rev-vdW-DF2 gives tetragonal Ag₄LuLa₃O₄ (space group I4mm) (remark: doubtful: it includes the strain energy of another functional's geometry) a formation energy of -2.10 eV per atom.
rVV10 predicts that orthorhombic La₂TeSeCl₂ (space group Pmm2) has a volume of 35.1 Å³ per atom.
hybrid DFT (HSE06) predicts that monoclinic GaAlIn₂S₄ (space group C2) has a calculated band gap of 1.63 eV.
DFT-PBEsol predicts that InAl3BN5 (space group R3m) has a hole mass (harmonic mean over directions) of 0.693 m_e.